Calculated properties

HSE06 gives Na on Al's site in wurtzite AlN (P63mc) (charge +1, spin 3/2, about C3v symmetry, nucleus: Al with 4 N at 1.87 to 1.91 Å, 1.91 Å from the atom with the most spin, mean of 3 alike) a quadrupole coupling eQVzz/h of ²⁷Al of 6.04 MHz, a field-gradient asymmetry η of 0.42, a net spin on the atom (in its Voronoi cell) of 0.001 electrons, a net s spin on the atom (in its PAW sphere) of -0.003 electrons, a net p spin on the atom (in its PAW sphere) of -0.004 electrons and a net d spin on the atom (in its PAW sphere) of 0.004 electrons.